Calculated properties

formula & symmetry & system & lab value & functional & computed Eg [eV] \\
\hline
Ga₂Al₄P₃As₃ & P3m1, #156 & - & - & PBEsol & 1.10 \\
Cr3Rh4 & I4/mmm & +1.5% biaxial strain in the (001) plane & - & r²SCAN & 0.00 \\
ZrSnPtS₆ & P3m1, #156 & -0.5% isotropic strain within the (0001) plane & - & MVS & 1.17 \\
CoPd2Ni2 & I4mm & - & - & r²SCAN & 0.00 \\
BaHfNb₂O₈ & P3̄m1, #164 & - & - & DD-r2SCANH & 7.20 \\
Sc₂Rh₄Au₂B & I4/mmm, #139 & - & - & r²SCAN & 0.00 \\
SnSe & I4/m, #87 & at 2 GPa & SnSe (orthorhombic distorted rocksalt) at ambient pressure: band gap 0.9 eV & HSE06 & 0.94 \\
Pb₃S₂Se & C2/c, #15 & - & - & r²SCAN & 0.69 \\
Sc₂NiAlO₆ & R3, #146 & - & - & LDA+U & 1.41 \\
Pd₃Cu₂In₂ & R3̄m, #166 & (0001) plane strained biaxially by +1%, remaining dimensions unchanged & - & r2SCAN+SOC & 0.00 \\
LiLa₂O₃H & Immm, #71 & shear strain of +3% between the [100] and [010] directions & - & MS-PBEl & 2.35 \\
Si₃CS₈ & C2, #5 & - & - & WC & 2.19 \\